First-principles data

DFT (r2SCAN) predicts that the (10-11) epsilon-tantalum mononitride surface [P-62m] has a r2SCAN-calculated fluorine adsorption energy ΔE_F of -2.51 eV.
DFT (r2SCAN) gives TiGe2O6 [P42/mnm] a r2SCAN high-frequency relative permittivity of 4.95.
hybrid DFT (HSE06) gives Mg5Zn2O7 [R-3m] an enthalpy of formation of -2.40 eV/atom.
hybrid DFT (HSE06) gives AlMo3Si2N8H3O [Cm] a theoretical band gap Eg of 1.77 eV.
r2SCAN+rVV10 gives the (110) alpha-lead(IV) oxide surface (different surface termination) a specific surface energy of 1.20 J m⁻².
r2SCAN+U predicts that PbCu3O4 [Pm-3n] has an incompressibility of 142 GPa.
G0W0@r2SCAN (with r2SCAN's spin-orbit coupling added) gives Bi5AgSe8 [F-43m] a theoretical minimum direct band gap (G0W0+SOC) of 1.27 eV and a theoretical energy of the minimum direct gap above Eg in G₀W₀ with SO coupling of 0.09 eV.
r2SCAN, against HSE06's band edges predicts that K on Ba's site in Ba3TiO5 [P4/ncc] has an energy of the defect's acceptor level (E_VBM = 0) of 0.93 eV and a depth ΔE of the deepest defect level from the closer of Ec and Ev of 0.93 eV.
DFT (r2SCAN) predicts that Ga2ZnCu3Ni8Ge5 [Pm] has a theoretical band gap Eg of 0.00 eV.
r2SCAN+U predicts that a neutral O vacancy (V_{O}) in nickel tantalate [P321] (under oxygen-rich conditions) has an E_f of 6.33 eV.
DFT (r2SCAN) predicts that Ti3VC4 [R-3m] has an incompressibility of 278 GPa.
hybrid DFT (HSE06) gives Zr2Sr3O5S2 [Cmc21] a theoretical lowest direct bandgap of 3.67 eV and a theoretical E_gap with SO coupling of 3.62 eV.
DFT (r2SCAN) predicts that Si5O25As6 [P-31c] has an enthalpy of formation of -1.91 eV/atom.
DFT (r2SCAN) gives the (010) Mo4CuLa2KO16 surface [P1] (remark: may be polar) a specific surface energy of 0.58 J m⁻².
DFT (r2SCAN) gives Nb29Se6S4 [C2/m] a volumetric mass density of 7.44 g/cm^3, a ΔE vs. competing phases of 19 meV atom⁻¹, a cohesive energy (E_coh) of 6.00 eV/atom and a density of states at the Fermi level of 0.62 per eV per atom.
r2SCANh predicts that In14Hg6Cu14BPS34 [P1] has a volume of 21.6 Å³ per atom.
r2SCAN+rVV10 predicts that lithium dichromate [Pnma] has a volumetric mass density of 2.01 g/cm^3, a ΔE vs. competing phases of 39 meV atom⁻¹ and a cohesive energy (E_coh) of 4.75 eV/atom.
DFT (r2SCAN) gives Pd14Sr2C [P3m1] (ISPIN = 1) an enthalpy of formation of -0.15 eV/atom.
r2SCAN+rVV10 predicts that V8Al6NiMgO32 [P1] has a volumetric mass density of 3.41 g/cm^3, a ΔE vs. competing phases of 129 meV atom⁻¹ and a cohesive energy (E_coh) of 5.94 eV/atom.
r2SCAN+rVV10 gives the (11-20) surface of CdIn2As2Te [P3m1] a specific surface energy of 0.55 J m⁻².
r2SCAN+rVV10 gives TeS [P3121] an incompressibility of 20 GPa.
DFT (r2SCAN) predicts that the (0001) Ru4TaHfSc2 surface [R-3m] has a specific surface energy of 2.69 J m⁻².
DFT (r2SCAN) gives the (210) TaAlCaSrO6 surface [F-43m] a specific surface energy of 1.58 J m⁻².
DFT (r2SCAN) gives PbTaTi [P4/nmm] a theoretical band gap Eg of 0.00 eV.
DFT (r2SCAN) predicts that Pd3SiTe5 [P31m] has a modulus of rigidity of 10 GPa and a Young's modulus of elasticity of 27 GPa.
DFT (r2SCAN) gives the (110) Ni2Y2O7 surface [Fd-3m] (ISPIN = 1) an ionisation energy of 5.73 eV.
DFT (r2SCAN) gives the (01-13) AlBe2CuO4 surface [P-3m1] a specific surface energy of 1.66 J m⁻².
r2SCAN+rVV10 gives Bi2Ba9S6 [P-31m] an enthalpy of formation of -1.98 eV/atom.
DFT (r2SCAN) gives BaZr2CAs2 [P4/mmm] an incompressibility of 70 GPa.
r2SCANh predicts that Ti9Zn8Mg6O32 [R-3m] has a theoretical lowest direct bandgap of 4.05 eV, a volumetric mass density of 4.54 g/cm^3 and a ΔE vs. competing phases of 2 meV atom⁻¹.
DFT (r2SCAN) predicts that the (001) Ta2MnCu3Cs6Se4S8 surface [Fddd] has a specific surface energy of 0.12 J m⁻².
DFT (r2SCAN) gives ZrMg22Y6 [R3m] (remark: the magnetic order is undecided) a largest atom-resolved magnetic moment of 0.51 μB, a magnetization of 0.03 T and a magnitude of the spin polarisation of the Fermi-level density of states of 0.00 %.